Crystal  System  Method  Remark  Result
Ru(0001) with one hcp-bound O atom per four top-layer Ru atoms (2×2 periodicity)  surface Ru atom (bonded to H and 9 Ru; 1.2 Å below the adsorbate-free surface's top heavy atom; one of 2 alike) beside intact adsorbed ZrCp(NMe2)3, adsorbed at a surface density of 0.99 × 10¹⁴ per cm²  RPBE ΔSCF on r2SCAN+rVV10 geometries  its lab check passed, but had no case like this  core-level Ru 3d5/2 binding energy (from the Fermi level, calibrated to one measured line) 279.58 eV; core-level Ru 3d5/2 binding-energy shift (relative to the substrate's own line) -0.42 eV
clean (110)-oriented RuAl surface  surface Ru atom (bonded to H, 6 Al and 4 Ru; 0.1 Å above the adsorbate-free surface's top heavy atom; one of 2 alike) beside intact adsorbed GaEt3, adsorbed at a surface density of 1.00 × 10¹⁴ per cm²  PBEsol ΔSCF on r2SCAN+rVV10 geometries  its lab check passed, but had no case like this; partly dissociated, with a bond stretched by over 18%; its calibration, in a metal, may not carry over; at best metastable, as a reacted form is lower  core-level Ru 3d5/2 binding energy (from the Fermi level, calibrated to one measured line) 278.60 eV